When BaIrGe2 (R-3m) is calculated with MACE-MPA-0 (machine-learned potential), the formation energy is -0.53 eV per atom.
We ran rVV10 on Pt2SeS3 (P-3m1) and found that its formation energy is -0.44 eV per atom.
When K2HfTaO6 (Fm-3m) is calculated with DFT-HSE06, the formation energy is -2.58 eV per atom.
When Ni3Pb (P6_3/mmc) is calculated with DFT-HSE06, the formation energy is 0.13 eV per atom.
We ran r2SCAN+D3(BJ) on Hf2ZrTeS4Se (Cm) and found that its formation energy is -1.68 eV per atom.
When ZrNi2Cu3 (P6/mmm) is calculated with r2SCAN+rVV10, the formation energy is -0.17 eV per atom.
When BPO4 (F-43m) is calculated with RPA@r2SCAN, the formation energy is -2.32 eV per atom.
When MgGeSe2 (P-3m1) is calculated with vdW-DF-cx, the formation energy is -0.79 eV per atom.
We ran DFT-PBEsol on Al4P3N (R3m) and found that its formation energy is -0.56 eV per atom.
We ran DFT-PBEsol on SrGeN2 (I-42d) and found that its formation energy is -0.67 eV per atom.
We ran r2SCAN+D4 on LiCuAl2S4 (I-4) (remark: doubtful: it includes the strain energy of another functional's geometry) and found that its formation energy is -1.27 eV per atom.
When Hf2PtSe3STe2 (Cm) is calculated with BEEF-vdW, the formation energy is -0.83 eV per atom.
When Nb4CN3 (Cmm2) is calculated with SCAN+rVV10 (remark: doubtful: it includes the strain energy of another functional's geometry), the formation energy is -1.14 eV per atom.
We ran PET-OMAD-S+D3(BJ) (machine-learned potential) on Zn2Cd2SeS3 (P1) and found that its formation energy is -0.63 eV per atom.
We ran DFT-PBEsol on CdGe2ZnO4 (Pm) and found that its formation energy is -1.21 eV per atom.
We ran MACE-MPA-0 (machine-learned potential) on NiAgCu2 (P4mm) and found that its formation energy is 0.11 eV per atom.
When ZrSn3O8 (I-42m) is calculated with DFT-PBEsol, the formation energy is -2.08 eV per atom.
We ran TM on ordered Pd3Te0.5Se1.5 (R3) and found that its formation energy is -0.26 eV per atom.
We ran SOGGA on ordered Zr0.5Ti0.5Cl3 (Fm-3m) (remark: not the ground state; doubtful: it includes the strain energy of another functional's geometry) and found that its formation energy is -1.58 eV per atom.
When TaNbWMo3 (Pm) is calculated with PET-OMat-S (machine-learned potential), the formation energy is -0.12 eV per atom.
We ran DFT-r2SCAN on MgLaNi2Zn2 (P-3m1) and found that its formation energy is -0.28 eV per atom.
We ran DFT-r2SCAN on MgRh2AgB (P4/mmm) and found that its formation energy is -0.25 eV per atom.
We ran LAK on TiRuNi2 (P4/mmm) and found that its formation energy is -0.30 eV per atom.
When Ti3Mo2Co (P4/mmm) is calculated with DFT-r2SCAN, the formation energy is -0.16 eV per atom.
We ran DFT-PBEsol on Ga5Al3As8 (P3m1) and found that its formation energy is -0.35 eV per atom.
We ran DFT-PBEsol on Y2AgO2 (I4/mmm) and found that its formation energy is -2.50 eV per atom.
When MgYPd2 (P4/mmm) is calculated with r2SCAN+rVV10, the formation energy is -0.78 eV per atom.
When PbSc2SnO6 (R3) is calculated with RPA@r2SCAN, the formation energy is -2.68 eV per atom.
We ran PBEsol+D3(BJ) on BaRaCaSeO6 (F-43m) and found that its formation energy is -2.36 eV per atom.
When Cd5SSeTe3 (Cm) is calculated with TPSS (remark: doubtful: it includes the strain energy of another functional's geometry), the formation energy is -0.47 eV per atom.
When Al4As3Sb (Pmm2) is calculated with PET-OMAD-S (machine-learned potential), the formation energy is -0.34 eV per atom.
When NaBr (P4_2/mnm) is calculated with DFT-HSE06, the formation energy is -1.68 eV per atom. In the lab, NaBr (cubic, Fm-3m) shows a formation enthalpy of -361 kJ/mol (298 K).